Computed values

Formula & Space group & Case & Functional & Remark & Smallest direct quasiparticle gap from G0W0 on top of r2SCAN [eV] & G₀W₀/r²SCAN gap difference Eg(direct) − Eg(fundamental) [eV] \\
\hline
K5TiVOF12 & Cm & - & G0W0 from r2SCAN & - & 6.08 & 0.02 \\
promethium sulfide (PmS₂) & P2₁/c, no. 14 & - & G0W0 from r2SCAN & 4f levels left out & 2.15 & 0.74 \\
K₅Ag₆TbCu₂F₃₂ & C2, no. 5 & - & G0W0 from r2SCAN & 4f levels left out & 5.60 & 0.02 \\
RbTlI₂Br₂ & Pnma, no. 62 & - & G0W0 from r2SCAN & - & 3.87 & 0.00 \\
SrCdGa4O8 & Imm2 & - & G0W0 from r2SCAN & - & 4.75 & 0.08 \\
scandium indium fluoride (ScInF₆) & R-3, no. 148 & - & G0W0 from r2SCAN & - & 10.52 & 0.00 \\
K₃AsTeS₃ & Pnma, no. 62 & start: r²SCAN & G0W0 from r2SCAN & - & 3.75 & 0.00 \\
Al3OF7 & Cmcm & - & G0W0 from r2SCAN & - & 11.64 & 0.00 \\
K₆OSe₂ & Cmce, no. 64 & start: r²SCAN & G0W0 from r2SCAN & - & 2.85 & 0.00 \\
Al₇O₂F₁₇ & C2, no. 5 & start: r²SCAN & G0W0 from r2SCAN & - & 10.77 & 0.00 \\
actinium sulfide (AcS₂) & C2/m, no. 12 & - & G0W0 from r2SCAN & - & 2.71 & 0.56 \\
Cs-Na-In-Bi compound Cs₂NaInBi₂ & Ibam, no. 72 & start: r²SCAN & G0W0 from r2SCAN & - & 1.01 & 0.07 \\
BaSb₂Te₄ & Pnma, no. 62 & start: r²SCAN & G0W0 from r2SCAN & - & 0.82 & 0.15 \\
LiLu(NO3)4 & I-4 & start: r²SCAN & G0W0 from r2SCAN & - & 9.06 & 0.02 \\
quartz-type boron phosphate & P3₁21, no. 152 & - & G0W0 from r2SCAN & - & 11.18 & 0.14 \\
barium hafnium selenide (BaHfSe₃) & Pnma, no. 62 & start: r²SCAN & G0W0 from r2SCAN & - & 1.43 & 0.00 \\
BaV₂O₂F₈ & P-1, no. 2 & - & G0W0 from r2SCAN & - & 7.92 & 0.00 \\
Cs-Pb-Sn compound Cs₄Pb₈Sn & I4mm, no. 107 & start: r²SCAN & G0W0 from r2SCAN & - & 1.72 & 0.40 \\
Li₂₄Zr₆O₁₉(O₂)₅ & P1, no. 1 & start: r²SCAN & G0W0 from r2SCAN & - & 5.75 & 0.29 \\
RbAg(NO3)F & P-6m2 & - & G0W0 from r2SCAN & - & 5.46 & 0.64 \\